Computed values

tetragonal TbTiP (space group No. 129) was studied in r2SCAN, where its modulus of rigidity (G) equals 66 GPa and its elastic modulus equals 165 GPa.